Calculated properties

[PET-MAD-S 1.6 (machine-learned potential)] Br6 Ca1 Cs2 Sr1 (Fm3̄m, #225): formation enthalpy = -2.38 eV/atom